Calculated properties

1. reaction of HfI4 with CH3OH to form Hf(CH3O)I3 and HI in the gas phase: ωB97X-D3(BJ) reaction entropy ΔS_r (298 K, 1 bar) 5.0 J/(mol K), reaction zero-point energy change ΔE_ZPE -12.6 kJ/mol
2. reaction of CoCl2 with HI to form CoClI and HCl in the gas phase: ωB97X-D3(BJ) reaction entropy ΔS_r (298 K, 1 bar) 3.7 J/(mol K), reaction zero-point energy change ΔE_ZPE 2.4 kJ/mol
3. gas-phase protolysis WH2Cp2 + HCl → WH2CpCl + CpH: ωB97X-D3(BJ) reaction entropy ΔS_r (298 K, 1 bar) 57.4 J/(mol K), reaction zero-point energy change ΔE_ZPE 3.7 kJ/mol
4. bimolecular gas-phase exchange AlF3 + SiH2Cl2 → AlHF2 + SiHCl2F: ωB97X-D3(BJ) reaction entropy ΔS_r (298 K, 1 bar) 11.6 J/(mol K), reaction zero-point energy change ΔE_ZPE -3.1 kJ/mol
5. the gas-phase silylation CoCl2 + SiH4 → Co(SiH3)Cl + HCl: ωB97X-D3(BJ) reaction entropy ΔS_r (298 K, 1 bar) 18.7 J/(mol K), reaction zero-point energy change ΔE_ZPE -4.4 kJ/mol
6. the gas-phase abstraction Ni(tmeda)Cl2 + H → Ni(tmeda)Cl + HCl, tmeda: tetramethylethylenediamine: ωB97X-D3(BJ) reaction entropy ΔS_r (298 K, 1 bar) 50.2 J/(mol K), reaction zero-point energy change ΔE_ZPE 10.0 kJ/mol
7. silyl-transfer reaction AlCl3 + SiHCl3 → Al(SiCl3)Cl2 + HCl in the gas phase: ωB97X-D3(BJ) reaction entropy ΔS_r (298 K, 1 bar) -3.8 J/(mol K), reaction zero-point energy change ΔE_ZPE -6.8 kJ/mol
8. gas-phase protolysis Ru(dmpd)2 + HCl → Ru(dmpd)Cl + Hdmpd, Hdmpd: 2,4-dimethyl-1,3-pentadiene, dmpd: 2,4-dimethylpentadienyl: ωB97X-D3(BJ) reaction entropy ΔS_r (298 K, 1 bar) 100.6 J/(mol K), reaction zero-point energy change ΔE_ZPE 4.3 kJ/mol
9. gas-phase reaction SiCl(CH3)3 + SiH3OSiOSiH3 → Si(CH3)3(SiCl(OSiH3)2), second reactant: a molecular model of a twofold Si, which is a silylene; surface modeled: silica: ωB97X-D3(BJ) reaction entropy ΔS_r (298 K, 1 bar) -157.5 J/(mol K), reaction zero-point energy change ΔE_ZPE 5.4 kJ/mol
10. gas-phase reaction H2O + Si(O)(OSiH3)2 → Si(OH)2(OSiH3)2, second reactant: a molecular model of a silanone, which is an Si=O; surface modeled: silica: ωB97X-D3(BJ) reaction entropy ΔS_r (298 K, 1 bar) -138.8 J/(mol K), reaction zero-point energy change ΔE_ZPE 10.1 kJ/mol
11. the gas-phase reaction SiCl3(CH2CH2CH3) + Si(OCH3)(OSiH3)3 → Si(OSiH3)3(OSiCl2(CH2CH2CH3)) + CH3Cl, second reactant: a molecular model of a methoxy group; surface modeled: silica: ωB97X-D3(BJ) reaction entropy ΔS_r (298 K, 1 bar) -54.4 J/(mol K), reaction zero-point energy change ΔE_ZPE -0.7 kJ/mol
12. the gas-phase reaction HfCpCl3 + Si(CH3)(OSiH3)3 → Hf(CH3)Cl3 + Si(OSiH3)3(cyclo[CHCHCHCHCH]), second reactant: a molecular model of a methyl; surface modeled: a low-k organosilicate: ωB97X-D3(BJ) reaction entropy ΔS_r (298 K, 1 bar) 8.8 J/(mol K), reaction zero-point energy change ΔE_ZPE -8.7 kJ/mol